crystal & symmetry & case & functional & remark & result \\
\hline
diffusion of the interstitial C along the Σ11 (113)[1-10] symmetric tilt grain boundary in L12 Al3Sc & - & - & r2SCAN & not checked against measurements & migration barrier along [1-10] 1.02 eV; migration barrier along [33-2] 1.81 eV; lowest-direction migration energy relative to bulk -0.96 eV; migration barrier in the easiest direction minus the bulk's, plus the segregation energy -1.39 eV \\
in-plane diffusion of the C interstitial within the (101) twin boundary in MnP-type NiSi & - & - & PBEsol & not checked against measurements; some host atoms leave their sites in the lowest form & migration barrier along [010] 1.12 eV; migration barrier along [-101] 1.26 eV; lowest-direction migration energy relative to bulk 0.18 eV; migration barrier in the easiest direction minus the bulk's, plus the segregation energy -1.16 eV \\
Mo2C & Pbcn & Mo migration by the vacancy mechanism, self-diffusion, axes a < c < b & HSE06 on r²SCAN geometries & not checked against measurements; a hybrid on so coarse a k-mesh is unreliable in a metal; activation energies built on it missed their lab check & migration barrier within the (010) plane 2.65 eV \\
RuAl & #221 & calcium diffusion by exchange with a vacancy, on Al's site, paired with a vacancy of Al & RPBE on r²SCAN geometries & not checked against measurements; an upper bound; activation energies built on it missed their lab check & 3D migration barrier 3.40 eV; energy of the highest solute–vacancy exchange transition state above the lowest-energy solute–vacancy pair 2.26 eV \\
diffusion of the interstitial H along the Σ5 (001) twist grain boundary in diamond-cubic Si & - & charge -1 & r2SCAN & not checked against measurements; no finite-size charge correction & migration barrier along [310] 0.81 eV \\
ZB InP & - & nickel interstitial migration, path: the lowest for long-range travel, charge 0 & PBEsol & - & E_mig 0.65 eV \\
W & #223 & beryllium diffusion by exchange with a vacancy, on W's site, paired with a vacancy of W & RPBE on r²SCAN geometries & not checked against measurements & migration barrier within the (001) plane 2.38 eV; Em (3D), upper bound 2.49 eV; energy of the highest solute–vacancy exchange transition state above the lowest-energy solute–vacancy pair 1.49 eV; vacancy–solute binding energy, positive for attraction 0.04 eV \\
in-plane migration of the substitutional S plus Al-site vacancy pair along the Σ3 (111)[1-10] symmetric tilt boundary of RhAl with the CsCl structure & - & - & r2SCAN & not checked against measurements & migration barrier along [1-10] 1.47 eV; migration barrier along [11-2] 1.47 eV; lowest-direction migration energy relative to bulk -0.64 eV; migration barrier in the easiest direction minus the bulk's, plus the segregation energy -2.61 eV \\
diffusion of the pair of substitutional Co and a vacancy on Cu sites in bulk θ-CuAl2 & - & - & r2SCAN & not checked against measurements & E_mig 2.22 eV \\
Rh & #225 & scandium diffusion by exchange with a vacancy, on Rh's site, paired with a vacancy of Rh & optB86b-vdW on r²SCAN geometries & not checked against measurements & 3D migration barrier 1.81 eV; energy of the highest solute–vacancy exchange transition state above the lowest-energy solute–vacancy pair 0.69 eV; vacancy–solute binding energy, positive for attraction 0.14 eV \\
Al & #225 & bismuth diffusion by exchange with a vacancy, on Al's site, paired with a vacancy of Al & optB86b-vdW on r²SCAN geometries & not checked against measurements & 3D migration barrier 0.59 eV; energy of the highest solute–vacancy exchange transition state above the lowest-energy solute–vacancy pair 0.21 eV; vacancy–solute binding energy, positive for attraction 0.45 eV \\
IrAl & #221 & osmium diffusion by exchange with a vacancy, starting from Os on Al's site and a vacancy of Al, whose lowest pair has Os moved to Ir's site & PBEsol on r²SCAN geometries & not checked against measurements; an upper bound; activation energies built on it missed their lab check & 3D migration barrier 2.27 eV; energy of the highest solute–vacancy exchange transition state above the lowest-energy solute–vacancy pair 1.91 eV \\
Ti3SiC2 & #194 & niobium interstitial migration & r2SCAN & not checked against measurements; a lower, disordered structure isn't counted & migration barrier within the (001) plane 0.23 eV; formation energy of the highest transition state for Nb migration, referenced to bulk Nb 2.74 eV; energy of the true interstitial relative to the lowest-energy configuration, in which it occupies a host site 0.01 eV; migration barrier for purely interstitial diffusion, without occupying a host lattice site 0.89 eV \\
diffusion of the interstitial N along the coincidence interface of NiAl(110) with two sheets of graphene & - & matched at 9:20 surface cells, rotated by 30°, graphene strained by 0.8% and -1.2% & RPBE+D4 & the same calculation in r2SCAN missed its lab check; an idealized interface & migration barrier along [001] 1.31 eV; migration barrier along [1-10] 1.30 eV; lowest-direction migration energy relative to bulk 0.82 eV; migration barrier in the easiest direction minus the bulk's, plus the segregation energy -0.80 eV \\
TiN & #225 & antimony diffusion by exchange with a vacancy, on N's site, paired with a vacancy of N & r2SCAN & not checked against measurements; activation energies built on it missed their lab check & 3D migration barrier 3.16 eV; energy of the highest solute–vacancy exchange transition state above the lowest-energy solute–vacancy pair 2.23 eV \\
NbB2 & #191 & indium interstitial migration & PBEsol on r²SCAN geometries & not checked against measurements & migration barrier within the (001) plane 2.37 eV; Em (3D), upper bound 4.58 eV; formation energy of the highest transition state for In migration, referenced to bulk In 14.59 eV; energy of the true interstitial relative to the lowest-energy configuration, in which it occupies a host site 1.91 eV; migration barrier for purely interstitial diffusion, without occupying a host lattice site 2.66 eV \\